Simulation summary

When Mn on Si's site in 4H-SiC [P63mc] (4H polytype, quasi-cubic (k) Si site, charge -2, 5 unpaired electrons, no free-carrier scattering, 1e20 defects/cm³) is calculated with r2SCAN + T-matrix and Boltzmann transport (remark: this method missed its lab check on dopants that give free carriers; leaves out scattering by the defect's spin or reorientation), the mean rate of pure mass-difference scattering of phonons by defects at 2 THz is 0.070 ns⁻¹, the mean rate of pure mass-difference scattering of phonons by defects at 3 THz is 0.41 ns⁻¹, the mean rate of pure mass-difference scattering of phonons by defects at 4 THz is 1.6 ns⁻¹, the mean rate of pure mass-difference scattering of phonons by defects at 6 THz is 18 ns⁻¹, the mean rate of pure mass-difference scattering of phonons by defects at 8 THz is 100 ns⁻¹ and the mean rate of pure mass-difference scattering of phonons by defects at 12 THz is 42 ns⁻¹.
When the Ta_Ga defect in beta-gallia (octahedral Ga site, charge +2, no free-carrier scattering, 1e20 defects/cm³) is calculated with r2SCAN + T-matrix and Boltzmann transport (remark: this method missed its lab check on dopants that give free carriers), the mean rate of pure mass-difference scattering of phonons by defects at 1.5 THz is 1.6 ns⁻¹, the mean rate of pure mass-difference scattering of phonons by defects at 2 THz is 8.9 ns⁻¹, the mean rate of pure mass-difference scattering of phonons by defects at 3 THz is 79 ns⁻¹, the mean rate of pure mass-difference scattering of phonons by defects at 4 THz is 53 ns⁻¹ and the mean rate of pure mass-difference scattering of phonons by defects at 6 THz is 26 ns⁻¹.